DFT results

compound & system & theory & remark & result \\
\hline
PF₂* → PF* + F* on Ru(0001) & - & harmonic transition-state theory on rev-vdW-DF2 & this method missed its lab check on barriers & log10 of the rate constant of the forward reaction in s⁻¹ at 200 °C 6.5; log10 of the rate constant of the forward reaction in s⁻¹ at 300 °C 7.6; log10 of the rate constant of the forward reaction in s⁻¹ at 400 °C 8.4; log10 of the reverse rate constant in s⁻¹ at 300 °C, per site at unit coverages 5.5 \\
breakdown of Zn(C₂H₅)₂* into Zn(C₂H₅)* and C₂H₅* on an Mo(110) surface carrying a preadsorbed F layer of 10.7 atoms per nm² & cell cross-section 1.12 nm^2 & harmonic transition-state theory on optB88-vdW//rev-vdW-DF2 & the same calculation in rev-vdW-DF2 missed its lab check on clean surfaces' barriers; the layer rearranges into a higher form than its reference, and a lower one may exist; an adsorbed state may be short-lived; the layer has a lower arrangement that the search missed; no saddle, as the path falls straight to the products; may be too fast, as any rise to the separated fragments isn't counted & log10 of the rate constant of the forward reaction in s⁻¹ at 200 °C 11.2; log10 of the rate constant of the forward reaction in s⁻¹ at 300 °C 11.4; log10 of the rate constant of the forward reaction in s⁻¹ at 400 °C 11.6 \\